At the r²SCAN+rVV10 level, the band of the symmetric Si-N stretch of NH bonded to two Si (mixed with the skeletal bend at Si bonded to C, N and two O; antisymmetric Si-O stretch of O bonded to C and Si; the higher in wavenumber of 2 such; one mode per cell) at the reacting site after the step N-H* + Si(nPr)(OMe)3 → N-Si(nPr)(OMe)2* + MeOH on β-Si₃N₄(0001) with 6.0 NH₂/nm² and 6.0 NH/nm² (computational cell 1.5 nm² in area) (remark: the product may have lower forms) shows a mean length of the stretching bonds of 1.725 Å, a Cartesian force constant between the bond's two atoms (along the bond) of 18.6 eV/Å² and a share of the named motion in the band of 24 %.

At the r²SCAN on HSE06 geometries level, the S-Mg pair (S_O–Mg_Si) in quartz (SiO₂) (space group P3₂21) (charge -1, spin 1/2, about C1 symmetry, nucleus: O with 2 Si at 1.61 Å, 3.04 Å from the atom with the most spin) shows a quadrupole coupling eQVzz/h of ¹⁷O of -5.08 MHz and a net spin on the atom (in its Voronoi cell) of 0.026 electrons.

At the rev-vdW-DF2 level, the reaction Co(iPr-amd)2* → Co(CH3CH(CH2)NC(CH3)NCH(CH3)CH3)(iPr-amd)* + H* on Co/Si-terminated CoSi(100) precovered with 10.2 H per nm² (1.56 nm² cell, iPr-amd: N,N'-diisopropylacetamidinate) (remark: this method missed its lab check on clean surfaces' barriers) shows an energy of the transition state relative to the gas-phase reactant of -1.61 eV.

According to r²SCAN+rVV10, ZrO₂:Ti (Pca2₁, Ti on 12.5% of cation sites) (biaxially strained (+2%) (111) film, single Zr₂₈Ti₄O₆₄ SQS, coherent polarization reversal, O-crossing path through Pbcm (cation planes traversed)) (remark: the polar phase is strongly distorted) has a volume per cation site (at the transition state) of 33.51 Å³ and a calculated band gap (at the transition state) of 3.3 eV.

According to DFT-PBEsol, diffusion of the Si vacancy along the coincidence interface of C54 TiSi2(001) with Ta-terminated WC-type TaN(0001) (TaN strained -1.2% and -1.8% to fit a 7:19 ratio of surface cells at 4.2° rotation, in the setting with a shortest and c longest) (remark: the same calculation in r2SCAN missed its lab check; an idealized interface) has a migration barrier (along [110]) of 0.28 eV, a migration barrier (in the plane, perpendicular to [110]) of 0.28 eV, a migration barrier in the easiest direction minus the bulk's of -0.20 eV and a migration barrier in the easiest direction minus the bulk's, plus the segregation energy of -1.20 eV.

According to ωB97X-D3(BJ), gaseous Cu(nacnac)(C2H4) (name: (N,N'-dimethyl-2,4-pentanediiminato)(ethylene)copper) has a zero-point energy of 6.797 eV.

At the r²SCAN ΔSCF on r²SCAN+rVV10 geometries level, an Al atom (bonded to H and 2 C, and to N of the surface) of intact adsorbed AlHMe2 on bare TiN(100) (coverage 0.86 per nm²) (remark: not checked against measurements) shows a core-level Al 2p3/2 binding-energy shift (relative to Al bonded to H and 2 C in gaseous AlHMe2, after adding the adsorbate-free surface's work function) of -3.46 eV, an initial-state part of the Al 2p3/2 shift (relative to Al bonded to H and 2 C in gaseous AlHMe2, after adding the adsorbate-free surface's work function) of -0.84 eV and a final-state (screening) part of the Al 2p3/2 shift (relative to Al bonded to H and 2 C in gaseous AlHMe2, after adding the adsorbate-free surface's work function) of -2.62 eV.

According to rev-vdW-DF2//r²SCAN+rVV10, a neutral Be atom on Al's site in bare AlN(112̄0) (simulation box cross-sectional area: 1.07 nm2) (remark: r2SCAN+rVV10 missed its lab check; includes a rearrangement of the surface) has a segregation energy from the fifth atomic layer to the top atomic layer (negative if favourable) of -1.24 eV, a segregation energy from the fifth atomic layer to the second atomic layer (negative if favourable) of -0.36 eV, a segregation energy from the fifth atomic layer to the third atomic layer (negative if favourable) of -0.06 eV and a segregation energy from the fifth atomic layer to the fourth atomic layer (negative if favourable) of -0.12 eV.